Calculated properties

An unsupported nanowire of diameter 0.42 nm with its axis along [10-10], made of titanium in P63/mmc (4 atoms per period) was studied in RPBE on rescaled r²SCAN geometries, where its largest atomic magnetic moment equals 1.10 μB and its net sum of the atomic magnetic moments (per 4-atom cell) equals 4.40 μB.
A substrate-free layer, 1.91 nm thick, parallel to the (100) plane of osmium monosilicide in Pm-3m (13-atomic-layer slab with two Si-terminated surfaces) was studied in RPBE on rescaled r²SCAN geometries (remark: functionals differ widely on its moments), where its largest atomic magnetic moment equals 0.00 μB.
An unsupported nanowire of diameter 1.86 nm with its axis along [100], made of tantalum arsenide in I41md (54-atom Ta27As27 repeat unit) was studied in RPBE on rescaled r²SCAN geometries (remark: partly reconstructed from the ideal cut), where its largest atomic magnetic moment equals 0.52 μB, its lowest atomic magnetic moment (negative if opposed to the largest) equals -0.04 μB and its net sum of the atomic magnetic moments (per 54-atom cell) equals 1.06 μB.
A substrate-free layer, 1.75 nm thick, parallel to the (112) plane of niobium phosphide in I41md (asymmetric slab of 16 atomic layers, Nb-terminated top surface) was studied in DFT-r2SCAN (remark: magnetic here, unlike the bulk, perhaps spuriously; functionals differ widely on its moments), where its largest atomic magnetic moment equals 0.66 μB, its lowest atomic magnetic moment (negative if opposed to the largest) equals -0.03 μB and its net sum of the atomic magnetic moments (per 32-atom cell) equals 1.16 μB.
Within DFT-r2SCAN, an unsupported nanowire of diameter 0.44 nm with its axis along [110], made of Os2Al3 in I4/mmm (5-atom Al3Os2 repeat unit) (remark: partly reconstructed from the ideal cut; magnetic here, unlike the bulk, perhaps spuriously) is found to have a largest atomic magnetic moment of 0.32 μB, a lowest atomic magnetic moment (negative if opposed to the largest) of -0.01 μB and a net sum of the atomic magnetic moments (per 5-atom cell) of 0.52 μB.
Within DFT-r2SCAN, cleavage fracture on a (100) plane decorated with Sc_Mo substitutional defects in molybdenum in Im-3m (Γ_Sc = 2.52 nm⁻² (1 per 4 primitive 2D cells), cell charge q = 0, cleaved between atomic planes spaced by 1.58 Å) (remark: r2SCAN probably overstates the clean faces' magnetism) is found to have a largest atomic magnetic moment (at a rigid opening of 2.2 Å) of 0.83 μB and a largest atomic magnetic moment (rigidly separated, far apart) of 1.09 μB.
Within DFT-r2SCAN, brittle cleavage parallel to the (100) crystallographic plane of beryllium telluride in F-43m (cleavage between adjacent Be and Te planes spaced 1.42 Å apart) (remark: may depend on the slab's thickness) is found to have a largest atomic magnetic moment (rigidly separated, far apart) of 0.26 μB.
Within RPBE on rescaled r²SCAN geometries, an unsupported nanowire of diameter 0.61 nm with its axis along [111], made of hafnium nitride in Fm-3m (20-atom Hf10N10 repeat unit) (remark: partly reconstructed from the ideal cut; another spin state competes) is found to have a largest atomic magnetic moment of 0.17 μB, a lowest atomic magnetic moment (negative if opposed to the largest) of -0.05 μB and a net sum of the atomic magnetic moments (per 20-atom cell) of 0.81 μB.